amorphous In-Zn-O with In:Zn = 1:5, In atom (neighbours O at 2.09, 2.09, 2.10, 2.19 and 2.51 Å; nearest metal Zn at 3.16 Å; 4.92 Å from the defect) at an O vacancy (charge +1; the missing O was bonded to 2 In and 2 Zn; nearest metals In at 2.0 Å, Zn at 2.1 Å, In at 2.5 Å, Zn at 2.6 Å and Zn at 3.4 Å) by LAK on r2SCAN geometries (remark: not checked against measurements; a learned potential made the glass; it may ionize in a larger cell; the isotropic part lacks core polarization; this form is never the stable one in HSE06) => isotropic ¹¹⁵In hyperfine coupling 71.8 MHz, principal ¹¹⁵In hyperfine value (smallest in size) 70.8 MHz, principal ¹¹⁵In hyperfine value (middle in size) 70.8 MHz, principal ¹¹⁵In hyperfine value (largest in size) 73.8 MHz